DFT results

## otherwise H-covered Si(001)-2×1, reaction BH2* + H* → BH* + H2(g) (elimination from an adsorbed fragment; the group's H leaves with the other site's H) at neighbouring atoms of two dimers in one row (Ge-BH2 and Ge-H), 2.36 nm² cell
rev-vdW-DF2//r2SCAN+rVV10 results
remark: not checked against measurements; other bonds change too; the path's product lies well above the lowest; the surface rearranged as it relaxed
reaction energy (to the separated products): 1.72 eV
reaction energy (to the adsorbed products, before desorption): 1.66 eV
desorption energy of the gaseous product: 0.06 eV

## reaction cyclo[CCHCHCHCH]* → CHCHCHCHC* on Ru/Si-terminated CsCl-type RuSi(110)
RPBE//rev-vdW-DF2 results
remark: not checked against measurements; the surface itself rearranges
reaction energy (each species adsorbed separately): 0.22 eV